## Rh (space group Fm-3m), in tension along [111], other stresses relaxed
DFT (r2SCAN) results
remark: this method missed its lab check; run without spin, though a magnetic state lies lower at the highest stress; in r2SCAN an instability sets in before the peak
ideal tensile strength σ_ideal at the first Cauchy stress maximum: 39.7 GPa
theoretical strength as a fraction of the modulus of elasticity E: 0.082

## alpha-quartz SiO2 (space group P3221), C on O's site next to Ge on Si's site, charge 0, spin 1, about C1 symmetry, nucleus: C with 1 Si at 1.79 Å and 1 Ge at 1.85 Å, part of the defect and with the most spin
PBEsol on HSE06 geometries results
A_iso(¹³C): 123 MHz
dipolar part of the ¹³C hyperfine interaction, (A∥ − A_iso)/2: -35.5 MHz
spin-up minus spin-down electron count in the atom's Voronoi cell: 1.663 electrons

## reaction TaBr5(g) + 7/3 [AlCl3]2(g) + 7 H2(g) → Al3Ta(s) + 5/3 AlBr3(g) + 14 HCl(g)
CCSD(T) with measured sublimation enthalpies and rev-vdW-DF2's formation energy of the solid results
enthalpy of reaction at 298 K: 14.70 eV

## H2S on Si(111) whose top Si atoms each carry one Cl, molecular adsorption, coverage 0.87 nm⁻²
ωB97M-V//r2SCAN+rVV10 results
remark: not checked against measurements
E_slab+ads − E_slab − E_ads,free: -0.15 eV

## bare bixbyite In2O3(111), top In atom (originally bonded to 5 O) carrying 3 Cl and 2 NMe3 (the surface has 3 H on its O atoms), 1.78 nm² cell
r2SCAN+rVV10 results
remark: a state may be metastable
Bader charge q of the indium atom: 1.75 e
summed ligand Bader charge: -1.71 e
outward displacement of the In atom: 3.05 Å
minimum In-surface bond length: 2.13 Å
CN of In to the surface (remaining bonds, excluding ligands): 1

## Ca-Si co-doped wurtzite AlN with 4.17% Ca and 4.17% Si on the cation sites, cell relaxed to zero stress, single Al44Ca2Si2N48 SQS, lowest-energy polarization inversion path found with no imposed uniformity, 48 f.u.
HSE06 on r2SCAN+rVV10 geometries results
calculated electronic band gap (at the transition state): 4.69 eV

## amorphous TiO2 with 4.1 OH/nm², reaction EtOH → OEt* + H* (by O-H scission; EtOH = ethanol), A = 1.46 nm², P = 10 Pa
transition-state theory on optB88-vdW//r2SCAN+rVV10 results
remark: r2SCAN+rVV10 missed its lab check on sticking probabilities; one patch of a glass that a learned potential made; the saddle may be that of another motion; with estimated vibrations
lg(k/s⁻¹) for the reaction starting from the adsorbed state, 250 °C: 9.1

## TaCl5 + HN(CH3)2 → Ta(N(CH3)2)Cl4 + HCl (protonolysis, gas phase)
r2SCAN-D4//ωB97X-D3(BJ) results
remark: the same calculation in ωB97M-V missed its lab check on transition metals' reaction enthalpies
enthalpy of reaction at 298 K: 8.7 kJ mol⁻¹

## one Br atom on free-standing graphene with a six-atom hole (one ring) whose 6 rim atoms are replaced by N, where it lands
RPBE-D3(0) on r2SCAN+rVV10 geometries results
net magnetic moment: 1 μ_B

## bare (110) face of RuAl, surface Ru atom (bonded to 6 Al and 4 Ru, and to C and O of the adsorbate; level with the adsorbate-free surface's top heavy atom) beside intact adsorbed acetone, surface concentration Γ = 1.00 nm⁻²
r2SCAN on r2SCAN+rVV10 geometries results
ground-state q_Bader(Ru): -1.18 e
Bader charge on core-ionised Ru, counting the hole's positive charge: -1.19 e

## electron-attachment-induced cleavage of vapor-phase IrOCl2 into neutral IrCl2 and the atomic oxygen anion
ωB97M-V//ωB97X-D3(BJ) results
remark: not checked against measurements; unsure, as CCSD(T) disagrees
minimum energy thermochemically required for the reaction at 0 K: 2.52 eV

## clean Mo(110) surface, Hf atom (bonded to 4 Br, and to 4 Mo of the surface) of intact adsorbed HfBr4, surface concentration Γ = 0.89 nm⁻²
RPBE ΔSCF on r2SCAN+rVV10 geometries results
remark: its lab check passed, but had no case like this; partly dissociated, with a bond stretched by over 18%; its calibration, in a metal, may not carry over; less sure for a transition metal in a compound
binding energy of the Hf 4f7/2 photoemission line (zero at the Fermi level, calibrated using one measured line): 15.13 eV

## the reaction Ti(N(CH3)2)N* + H* → TiN* + HN(CH3)2* on N/Ti-terminated TiN(100)
optB88-vdW//rev-vdW-DF2 results
remark: the same calculation in rev-vdW-DF2 missed its lab check; the saddle is only one stage's, and another may be higher; DFT didn't follow the whole path
E_TS − E_IS, with the reactants adsorbed separately as the initial state: 1.15 eV

## gas-phase dissociative electron attachment e⁻ + ZnMe(SH) → Zn(SH)⁻ + CH3
CCSD(T)//ωB97X-D3(BJ) results
remark: not checked against measurements
minimum energy thermochemically required for the reaction at 0 K: 1.44 eV

## H/Si(001)-(2×1), neutral As atom on Si's site, slab model with a 2.36 nm² lateral cell
r2SCAN+rVV10 results
remark: this method missed its lab check
energy change on moving the atom from the ninth to the sixth layer: 0.01 eV
segregation energy from the ninth atomic layer to the top atomic layer, with that site's H gone to the gas as ½ H2 (negative if favourable): -0.90 eV

## amorphous 3:1:2 indium-gallium-zinc oxide, O atom (bonded to 2 In and 2 Zn at 1.94 to 2.32 Å), pristine, quenched model 7
LAK on r2SCAN geometries results
remark: such values missed their lab check; a learned potential made the glass
¹⁷O quadrupole coupling constant (C_Q): 2.55 MHz

## gas-phase dissociative electron attachment e⁻ + GeEtCl2 → GeEtCl + Cl⁻
B2GP-PLYP-D3(BJ)//ωB97X-D3(BJ) results
remark: not checked against measurements
minimum energy thermochemically required for the reaction at 0 K: -0.83 eV

## Ti at the Ir(111)/α-quartz SiO2(0001) coincidence interface with O-terminated SiO2, 1 solute per 0.83 nm², 13:4 surface unit cell match, twist angle 13.9°, SiO2 strain -0.4% and -0.4%
DFT (r2SCAN) results
remark: not checked against measurements; an idealized interface, with no sites tried inside the SiO2; the partner has distorted
min E_seg vs. substitutional solute in bulk Ir (E_seg < 0: segregation favored): -2.92 eV

## gaseous Ru(CO)(NH3)⁺, quartet, cation of: ammine(carbonyl)ruthenium
ωB97M-V//ωB97X-D3(BJ) results
remark: a ground state's spin is unsure
electronic energy difference E(doublet) − E(quartet): 0.13 eV

## amorphous InGaZnO4 of low density (4.75 g/cm³), O atom (neighbours Zn at 1.99 Å (which has 3 O), Zn at 2.05 Å (3 O), In at 2.16 Å (5 O), In at 2.17 Å (5 O); 2.8 Å from the defect) at an O vacancy (charge 0; the missing O was bonded to 1 In and 3 Zn; nearest metals Zn at 1.6 Å, In at 1.6 Å, Zn at 2.3 Å, Zn at 3.0 Å and Zn at 3.1 Å), 1 eV broadening, energy scale calibrated to ZnO's measured peak
LAK with a full core hole on r2SCAN geometries results
remark: such values missed their lab check; a learned potential made the glass; includes a lasting rearrangement of the glass
oxygen K-edge XAS onset (0.25 Mb cross-section threshold): 531.78 eV
spectral centroid E_c of the oxygen K-edge absorption in the range 528 to 548 eV: 538.32 eV
energy position of peak 1 of 3 in the O K-edge X-ray absorption near-edge structure: 533.2 eV
absorption peak position E_peak at the O K edge (peak 2 of 3): 535.9 eV
energy of the 3rd of 3 peaks in the O K-edge XAS spectrum: 540.0 eV

## O vacancy near the interface of SiO2 deposited on the polar faces of GaN, 6.1 Å into the amorphous SiO2 from interface 1, the Ga face, (0001), of GaN against SiO2, total charge 0, reaction: Si-Si + H2O → Si-OH + H-Si
DFT (r2SCAN) results
remark: one path at one site in one model; may include a change elsewhere in the stack; not checked against measurements
initial-state energy relative to the isolated neutral site and gas-phase H2O: -0.20 eV
apparent activation energy relative to the separated neutral site and gas-phase H2O: 0.75 eV
formation energy of the final state from the neutral site and gas-phase H2O: -2.80 eV

## free-standing (100) slab of polar orthorhombic (Pca21) HfO2 with 6 cation layers, polar axis along c, 4 H2O adsorbed on each surface per 25 Å² cell
HSE06 on r2SCAN+rVV10 geometries results
remark: not checked against measurements
formation energy relative to monoclinic P21/c bulk and gas-phase H2O at 0 K: -120.2 meV per cation
ΔE_bulk of the parent phase relative to the m-phase (P21/c): 72.4 meV per cation

## regular Si-Si bond site with hydrogen added near the interface between SiO2 and a (001)-oriented Si substrate (model 2), 1.9 Å from interface 1 on the Si side
hybrid DFT (HSE06) results
remark: one site in one model
net spin polarization N↑ − N↓ in charge state -1: 0.00 μ_B
shortest bond length of the H atom, to Si, charge state -1: 1.532 Å
atomic charge of H in the intrinsic atomic orbital basis, charge state -1: -0.16 e

## zinc blende Ga0.75Sc0.25N with compensating vacancies on 4.17% of the cation sites and compensating vacancies on 4.17% of the N sites, stress-free, one quasi-random Ga34Sc12N46 cell
DFT-PBEsol results
a lattice parameter: 4.599 Å

## gaseous Cu2(C14H25N2O)2 in the saturated vapor over solid Cu2(C14H25N2O)2 (C14H25N2O has SMILES COC(=NC1CCCCC1)[N-]C1CCCCC1), molecular crystal, space group P21/c, Z = 2 in the primitive cell
PBE0-D4//rev-vdW-DF2 results
remark: the same calculation in rev-vdW-DF2 missed its lab check on differences between like compounds; melting and decomposition are ignored; this method overstates metal-organics' vapor pressures, on average over tenfold; a very soft mode may overstate the entropy and pressure
gas-phase mole fraction at the 1 Torr saturation temperature: 1

## Al3Sc (space group Pm-3m, #221), free-standing 1.02 nm thick (100) film, 5 atomic layers thick, Al-terminated top and bottom, top side covered with 6 ordered H adatoms per nm²
DFT (r2SCAN) results
electronic density of states D(E_F) per atom of the conducting material: 0.447 states/(eV atom)

## amorphous Al2O3 with 7.2 OH/nm², isopropoxodimethylaluminium adsorbed on a full inhibitor layer of bis(dimethylamino)dimethylsilane (bound by SiMe2(NMe2)2 + H* → SiC4H12N* + C2H7N; 1.8 per nm²), less one molecule per cell,, 1.11 nm² of surface per supercell
ωB97M-V//r2SCAN+rVV10 results
remark: not checked against measurements; one patch of a glass that a learned potential made; the slab has a lower form
energy of molecular adsorption, with negative values meaning bound: -2.57 eV

## bare NiAl(110) following oxygen adsorption, 1.1 × 10¹⁴ cm⁻² O added, reaction H2O(g) → O(surface) + H2(g), periodic surface cell, 0.92 nm² in area
rev-vdW-DF2//r2SCAN+rVV10 results
remark: r2SCAN+rVV10 missed its lab check
mean differential reaction energy over the range from zero to this coverage: -0.76 eV

## hydroxylated monoclinic ZrO2 (-111) facet with 4.5 μ-OH groups per nm², Zr atom (in C9H17N2Zr; bonded to 2 N and 5 C, and to 2 O of the surface) of the adsorbed product of the step O-H* + ZrCp(NMe2)3 → O-Zr(C5H5)(NMe2)2* + HNMe2, surface concentration Γ = 0.75 nm⁻²
HSE06 ΔSCF on r2SCAN+rVV10 geometries results
remark: not checked against measurements; the product may have lower forms; less sure for a transition metal in a compound
core-level Zr 3d5/2 binding-energy shift (relative to Zr bonded to 3 N and 5 C in gaseous ZrCp(NMe2)3): 0.23 eV

## yttrium aluminum garnet (Y3Al5O12), N(O)
DFT (r2SCAN) results
remark: the spin is unsure
number of unpaired electrons in the +5 charge state: 0.0
number of unpaired electrons in the +4 charge state: 1
number of unpaired electrons in the +1 charge state: 2
number of unpaired electrons in the 0 charge state: 1
number of unpaired electrons in the -1 charge state: 0.0
μ_N in the PAW sphere at defect charge state q = +4: 0.50 μ_B

## second transition state in the aqueous cleavage of the Sn-O bond of Sn(OH)3-OGa(OH)2(H2O) (a cluster model of an oxide of In, Ga, Zn or Sn, such as IGZO or ITO) by oxalic acid, 3 further explicit waters, etchant at 1 mol/L, a path on which the metal first binds the new group; at this point: Sn-O forms
B3LYP-D4/C-PCM results
length of the Sn–O bond to the leaving group: 2.070 Å
absolute value of the imaginary frequency: 66 cm⁻¹
tin–oxygen separation along the forming bond: 3.072 Å
∠(forming bond, bond to LG): 55 degrees

## neutral Sr atom interacting with a neutral Ba atom in vacuum, lowest state found, referenced to the free atoms
scalar-relativistic ωB97M-V results
remark: not checked against measurements
energy relative to the separated atoms at R = 1.4 Å: 69.76 eV
energy relative to the separated atoms at R = 1.5 Å: 50.14 eV
energy relative to the separated atoms at R = 1.6 Å: 36.63 eV
energy relative to the separated atoms at R = 1.8 Å: 19.81 eV
energy relative to the separated atoms at R = 2 Å: 10.87 eV
energy relative to the separated atoms at R = 2.2 Å: 6.140 eV